With r²SCAN+rVV10, we obtain for HgPu2Br6 [C2/m] a formation energy from the elements of -1.60 eV/atom.